We ran DFT-r2SCAN on Pt_{Pd} in Y3PdAg2 (space group P-3m1) (1 out of 6) and found that its lattice constant a is 5.056 Å, its lattice constant c is 6.214 Å, its mean distance from the doped site to its 8 nearest neighbours is 3.054 Å and its change in volume per atom is -0.157 %.